Simulation summary

[r2SCAN+U] Ca3MgMnO6 (R-3c): average partial charge on calcium by Bader partitioning = 1.58 e, average partial charge on magnesium by Bader partitioning = 1.74 e, average partial charge on manganese by Bader partitioning = 1.93 e, average partial charge on oxygen by Bader partitioning = -1.40 e
[r2SCAN meta-GGA] Cl₂F₄Na₂Tc (C2/m): average partial charge on sodium by Bader partitioning = 0.91 e, average partial charge on technetium by Bader partitioning = 2.20 e, average partial charge on chlorine by Bader partitioning = -0.59 e, average partial charge on fluorine by Bader partitioning = -0.71 e
[r2SCAN+rVV10] Au₂Bi₄Pt (Cmmm): average partial charge on platinum by Bader partitioning = -0.91 e, average partial charge on gold by Bader partitioning = -0.52 e, average partial charge on bismuth by Bader partitioning = 0.49 e
[r2SCAN+rVV10] CuAuAl2Te4 (I-4): average partial charge on copper by Bader partitioning = 0.23 e, average partial charge on gold by Bader partitioning = -0.26 e, average partial charge on aluminum by Bader partitioning = 1.97 e, average partial charge on tellurium by Bader partitioning = -0.98 e
[r2SCAN meta-GGA] Mn2CoZnN (P4/mmm): average partial charge on manganese by Bader partitioning = 0.80 e, average partial charge on cobalt by Bader partitioning = 0.26 e, average partial charge on zinc by Bader partitioning = -0.30 e, average partial charge on nitrogen by Bader partitioning = -1.56 e
[r2SCAN meta-GGA] Y3P2S (P-3m1): average partial charge on yttrium by Bader partitioning = 1.83 e, average partial charge on phosphorus by Bader partitioning = -1.96 e, average partial charge on sulfur by Bader partitioning = -1.56 e
[r2SCAN+rVV10] Ba₃Zn (Cmcm): average partial charge on barium by Bader partitioning = 0.57 e, average partial charge on zinc by Bader partitioning = -1.62 e
[r2SCAN+rVV10] Sr7Sb3O2 (I4/mmm): average partial charge on strontium by Bader partitioning = 1.36 e, average partial charge on antimony by Bader partitioning = -2.15 e, average partial charge on oxygen by Bader partitioning = -1.54 e